Computed values

MgZnSe2 in R-3m by HSE06 => computed minimum direct energy gap 1.576 eV, Hill shear modulus 33.10 GPa, VRH-averaged elastic modulus E 86.12 GPa, elastic constant C11 125.2 GPa, elastic constant C12 51.17 GPa, elastic constant C13 40.23 GPa
PbCd2ZnSe4 in Pm by r2SCAN => computed minimum direct energy gap 1.634 eV